{"compound": "hafnium oxide (HfO2)", "space_group": "No. 29", "system": "La_{Hf}–V_{O} complex, charge 0, spin 1/2, on the O site with 3 Hf at a mean 2.10 Å, about C1 symmetry, nucleus: Hf with 6 O at 2.03 to 2.21 Å, 3.57 Å from the atom with the most spin", "method": "hybrid DFT (HSE06)", "remark": "hardly checked against measurements for such a metal; the electron may be partly the host's own; the orbital term is left out, and may be large; the isotropic part lacks core polarization", "Hf-177 isotropic HFCC [MHz]": 72.0, "¹⁷⁷Hf anisotropic hyperfine parameter b (A∥ = a + 2b) [MHz]": 9.54}
{"compound": "silicon dangling bond with two O back-bonds and one Si back-bond near the SiO2/Si(001) interface (model no. 2)", "system": "0.9 Å into the amorphous SiO2 from interface 1, total charge 0, reaction: Si-H + H2S → Si-SH + H2", "method": "HISS", "remark": "one path at one site in one model; not checked against measurements", "barrier for the forward reaction [eV]": 1.97, "barrier height for the reverse reaction [eV]": 1.55, "reaction energy ΔEr (EFS − EIS) [eV]": 0.43}